Compound; Case; Theory; Remark; Result
Ge(100)-(2×1) surface with every surface dimer terminated by one Cl per atom; "etch step (*Ge)GeCl3 → *GeCl + GeCl2(g) (GeCl2 leaving; once the site has reacted with 2 HCl), A = 1.28 nm² per surface cell"; transition-state theory on HSE06-D3(BJ)//r²SCAN+rVV10 with a CCSD(T) cluster correction; "r2SCAN+rVV10 missed its lab check on barriers; includes the strain of a crowded layer"; "log10 of the rate constant of crossing the barrier in s⁻¹ (25 °C) -6.2; log10 of the rate constant of crossing the barrier in s⁻¹ (250 °C) 2.2; log10 of the rate constant of crossing the barrier in s⁻¹ (600 °C) 6.6"
gaseous 1-methoxy-2-methyl-2-propanol (Hmmp); O atom (bonded to 2 C), isolated molecular species; PBEsol ΔSCF on r²SCAN+rVV10 geometries; -; "core-level O 1s binding energy (from the vacuum level, calibrated to one measured line) 538.71 eV; core-level O 1s binding-energy shift (relative to O bonded to 2 H in gaseous H2O) -1.19 eV"